First-principles data

SnSiO₄ (Cmmm) ((010) plane strained biaxially by +3%) was studied in r²SCAN, where its lattice constant a equals 6.442 Å, its lattice constant b equals 6.386 Å, its lattice constant c equals 3.039 Å, its density equals 5.600 g/cm³, its mean distance to the nearest neighbour equals 1.879 Å and its shortest distance from Si to its first shell of neighbours equals 1.808 Å.
Within r²SCAN, Cu₂ZnSnS₄ (I4̄) ((001) plane strained biaxially by -1.2%) is found to have a lattice constant a of 5.349 Å, a lattice constant c of 10.98 Å, a density of 4.644 g/cm³, a mean distance to the nearest neighbour of 2.315 Å, a shortest distance from S to its first shell of neighbours of 2.292 Å and a longest distance from S to its first shell of neighbours of 2.434 Å. As measured, unstrained Cu2ZnSnS4 (kesterite, I-4) has a = 5.427, c = 10.854 Å and a density of 4.547 g/cm³ (powder, X-ray density, X-ray diffraction).